Computed values

At the r²SCAN+rVV10 shifted to the HSE06 gap level, EuTlBr3 (Cmcm, #63) shows a refractive index at long wavelengths of 1.92, an electronic permittivity of 3.68, a refractive index at 589 nm of 1.98, a birefringence at long wavelengths of 0.044, a birefringence at 589 nm of 0.065 and an onset of direct absorption at 1 per μm of 2.76 eV.
At the r2SCAN level, the Mössbauer hyperfine parameters of 193Ir in PdIrHf2 (C2/m, #12) shows an isomer shift against Ir metal (Ir) of 1.89 mm/s.